r2SCAN run on silicon, Li_i–B_Si center, charge 0, C3v symmetry, atom: the defect's Li, with 1 B and 9 Si as neighbours finished: on-site force constant (stiffest axis, with all other atoms held) = 4.76 eV/Å², on-site force constant (middle axis, with all other atoms held) = 4.71 eV/Å², on-site force constant (softest axis, with all other atoms held) = 4.51 eV/Å²
r2SCAN run on monoclinic hafnium oxide, H_i–F_O center, charge -2, at a 4-fold site of O, C1 symmetry, atom: the defect's H, with 3 Hf, 4 O and 1 F as neighbours finished: on-site force constant (stiffest axis, with all other atoms held) = 10.9 eV/Å², on-site force constant (middle axis, with all other atoms held) = 7.21 eV/Å², on-site force constant (softest axis, with all other atoms held) = 3.41 eV/Å², harmonic zero-point energy with H less that with D = 73 meV
r2SCAN run on 4H-silicon carbide, V_Si–P_Si center, 4H polytype, charge 0, Cs symmetry, atom: the defect's P, with 4 C as neighbours (remark: the ground state's spin is unsure) finished: on-site force constant (stiffest axis, with all other atoms held) = 31.3 eV/Å², on-site force constant (middle axis, with all other atoms held) = 30.4 eV/Å², on-site force constant (softest axis, with all other atoms held) = 26.3 eV/Å²